Crystal; Symmetry; System; Method; Electrons' deformation potential [eV]
orthorhombic ZnMg3S4; Pmn21; temperature: 900, bands: hse06, carriers: electrons, doping: 19; strained cells' levels (r²SCAN, without spin-orbit coupling); 3.8
orthorhombic ULu2O6; Immm; -; strained cells' levels (r²SCAN, without spin-orbit coupling); 1.7
tetragonal Al2MgTe4; I-4; -; strained cells' levels (r²SCAN, without spin-orbit coupling); 1.6
monoclinic Zn2Si2AsP3; C2; -; strained cells' levels (r²SCAN, without spin-orbit coupling); 1.9
cubic Ga4Sb3As; P-43m; temperature: 900, bands: hse06, carriers: electrons, doping: 19; strained cells' levels (r²SCAN, without spin-orbit coupling); 7.1
monoclinic ZnAs2; -; -; strained cells' levels (r²SCAN, without spin-orbit coupling); 3.0
rhombohedral GaZnPS; R3m; -; strained cells' levels (r²SCAN, without spin-orbit coupling); 2.5
orthorhombic SnK2O3; Pnma; -; strained cells' levels (r²SCAN, without spin-orbit coupling); 2.0
triclinic TlSeS2; P1; -; strained cells' levels (r²SCAN, without spin-orbit coupling); 0.7
monoclinic GaZnAgS3; Cm; -; strained cells' levels (r²SCAN, without spin-orbit coupling); 5.9
orthorhombic GaLiTeS; I212121; -; strained cells' levels (r²SCAN, without spin-orbit coupling); 1.9
AgHg2AlSe4; I-42m; -; strained cells' levels (r²SCAN, without spin-orbit coupling); 4.7
triclinic In3AsSe6; P-1; -; strained cells' levels (r²SCAN, without spin-orbit coupling); 1.1
β-In2CdSe4; I-4; -; strained cells' levels (r²SCAN, without spin-orbit coupling); 2.1
KAlSb4; Pnma; -; strained cells' levels (r²SCAN, without spin-orbit coupling); 3.8
ZnInGaO4; R3m; -; strained cells' levels (r²SCAN, without spin-orbit coupling); 5.8
Cd2ZnTe2Se; Cmc21; -; strained cells' levels (r²SCAN, without spin-orbit coupling); 5.7
triclinic SnK2Se3; P-1; -; strained cells' levels (r²SCAN, without spin-orbit coupling); 0.9
monoclinic PSe2; P21; -; strained cells' levels (r²SCAN, without spin-orbit coupling); 1.6
schafarzikite-type MgSb2O4; -; -; strained cells' levels (r²SCAN, without spin-orbit coupling); 3.8
orthorhombic InZnAgTe3; C2221; temperature: 600, bands: hse06, carriers: electrons, doping: 19; strained cells' levels (r²SCAN, without spin-orbit coupling); 5.8
Be2SnSiSb4; I-4; -; strained cells' levels (r²SCAN, without spin-orbit coupling); 0.9
antifluorite Be2C; -; -; strained cells' levels (r²SCAN, without spin-orbit coupling); 6.4
orthorhombic In2ZnGeN4; Pmn21; temperature: 900, bands: hse06, carriers: electrons, doping: 19; strained cells' levels (r²SCAN, without spin-orbit coupling); 4.4
trigonal CdMg4Te5; P3m1; -; strained cells' levels (r²SCAN, without spin-orbit coupling); 3.5
monoclinic ZrPbO4; P2/c; temperature: 900, bands: hse06, carriers: electrons, doping: 19; strained cells' levels (r²SCAN, without spin-orbit coupling); 5.0
β-GaSe; P63/mmc; -; strained cells' levels (r²SCAN, without spin-orbit coupling); 3.1
tetragonal Al2SbP; I-42d; -; strained cells' levels (r²SCAN, without spin-orbit coupling); 2.7
Mo2SbAs3O12; Pm; -; strained cells' levels (r²SCAN, without spin-orbit coupling); 2.4
orthorhombic Cd4Te3S; Pmm2; -; strained cells' levels (r²SCAN, without spin-orbit coupling); 4.2
tetragonal AlGaCu2Te4; I-4; temperature: 600, bands: hse06, carriers: electrons, doping: 19; strained cells' levels (r²SCAN, without spin-orbit coupling); 4.0
stannite InZn2CuS4; I-42m; -; strained cells' levels (r²SCAN, without spin-orbit coupling); 5.6